First-principles data

DFT-PBEsol predicts that TiNi2Sb (space group P63/mmc) (on the lattice of HfNi2Sb) has an average nearest-neighbor distance ⟨dNN⟩ of 2.548 angstrom and a ⟨dNN⟩ (Ti site, 14-fold coordination) of 2.913 angstrom. PBE+D3(BJ) predicts that GaIn₃Se₃S (space group P3m1, trigonal) (+2.4% [112̄0] uniaxial strain, lateral dimensions fixed) has an average nearest-neighbor distance ⟨dNN⟩ of 2.590 angstrom, a d_min(Ga–first shell) of 2.529 angstrom and a maximum first-shell Ga–neighbour separation r_max of 2.631 angstrom. DFT-PBEsol gives Pt10Tl2AsP (space group Pmmm) (-2.4% uniaxial strain along [100], other dimensions held) an average nearest-neighbor distance ⟨dNN⟩ of 2.527 angstrom, a d_min(Pt–first shell) of 2.399 angstrom and a maximum first-shell Pt–neighbour separation r_max of 2.941 angstrom. DFT (LDA) predicts that scandium orthoaluminate (ScAlO₃) (space group C2/m, monoclinic) (biaxially strained by +1.5% in the (001) plane, cell otherwise fixed) has an average nearest-neighbor distance ⟨dNN⟩ of 1.916 angstrom, a d_min(O–first shell) of 1.805 angstrom and a maximum first-shell O–neighbour separation r_max of 2.312 angstrom.